Computed values

TlSmMo2O8 (P4/nnc) by r2SCAN -> field gradient Vzz (Tl) 7.51 ×10²¹ V/m², field gradient's asymmetry (Tl) 0.00, field gradient Vzz (Mo) -5.50 ×10²¹ V/m², field gradient's asymmetry (Mo) 0.00, quadrupole coupling size (Mo) 2.93 MHz, highest NQR line (Mo) 0.878 MHz
C12H10CuN6S2 (C2/c) by r²SCAN+rVV10 -> field gradient Vzz (Cu) -7.15 ×10²¹ V/m², field gradient's asymmetry (Cu) 0.13, quadrupole coupling size (Cu) 38.0 MHz, highest NQR line (Cu) 19.1 MHz, field gradient Vzz (S) 20.8 ×10²¹ V/m², field gradient's asymmetry (S) 0.05